Calculated properties

We ran MEAM (force field) on orthorhombic CSi₄ (Imm2, orthorhombic) (biaxially strained by +3% in the (001) plane) and found that its ΔE vs. the undeformed cell is 17.10 meV atom⁻¹ and its mean in-plane stress (negative in compression) is 5.558 GPa.

We ran PBEsol+DMFT on orthorhombic NiPt₃S₄ (Fmmm, orthorhombic) and found that its largest screened d-shell local moment in the paramagnetic phase is 0.247 μB, its largest equal-time local magnetic moment of any d shell is 0.985 μB and its quasiparticle mass enhancement is 1.255.